Calculations on C2H2* → 2 CH* on I-precovered Rh(111) (4.0 I/nm²) (simulation cell of 1.01 nm² in the surface plane) with r2SCAN+rVV10//rev-vdW-DF2 (remark: the same calculation in rev-vdW-DF2 missed its lab check on clean surfaces' barriers; any barrier to entering the layer is left out; only an estimate, as no saddle converged; the slab's lower magnetic state isn't used) yield an energy of the transition state relative to the gas-phase reactant of -2.01 eV.